Simulation summary

compound & symmetry & case & method & remark & magnetic moment [μB/atom] \\
\hline
L10 MnGa & P4/mmm & +2% uniaxial strain along [110] & r²SCAN & not the ground state & 0.00 \\
Li2MnCl4 & I-4 & - & HSE & - & 0.71 \\
Co2PtNi3 & P3m1 & - & TASK & - & 1.05 \\
V2CrN & P63/mmc & on the lattice of Ti2CrN & optPBE-vdW & - & 0.47 \\
vanadium(IV) oxide (VO2) & Cmcm & +0.75% biaxial strain in the (001) plane & r²SCAN & - & 0.33 \\
Cr8InGa & P4/m & +3% shear strain between [110] and [001] & r²SCAN & - & 0.00 \\
Y2Co4Si3P & P4mm & spins alternating (100) planes & SOGGA & - & 0.00 \\
AuNdO2 & R-3m & - & rMS-RPBEl & - & 0.74 \\
Mn2Zr2CSn2 & I4/mmm & - & HSEsol & - & 1.08 \\
IrNiPd4 & Amm2 & -1.5% biaxial strain in the (001) plane & GGA-PBEsol & - & 0.33 \\
CuSiO3 & Pmma & -2.4% biaxial strain in the (001) plane & LDA & not the ground state & 0.20 \\
Co6BPb2 & P-62m & - & MVS & - & 0.90 \\